single Ga atom on Se-deficient freestanding monolayer 1T-HfSe₂, one Se atom removed from the top surface, at the highest point of the minimum-energy path through the sheet / r2SCAN+rVV10 (remark: the spin state depends on the k-mesh) / Hirshfeld moment of Ga: 0.14 μB / net spin moment: 1 μB
Ga adatom on freestanding O-doped divacancy graphene with 4 O atoms substituted at the vacancy edge, at its final position after adsorption / r2SCAN+rVV10 (remark: the spin state depends on the k-mesh) / Hirshfeld moment of Ga: 0.00 μB / net spin moment: 0 μB
one Ga atom on defect-free freestanding single-layer 1H-WSe₂, at its final position after adsorption / r2SCAN+rVV10 (remark: the spin state depends on the k-mesh) / Hirshfeld moment of Ga: 0.00 μB / net spin moment: 1 μB
one Ga atom on free-standing pristine monolayer 1T-PtS2, where it lands / r2SCAN+rVV10 (remark: the spin state depends on the k-mesh) / Hirshfeld moment of Ga: 0.08 μB / net spin moment: 1 μB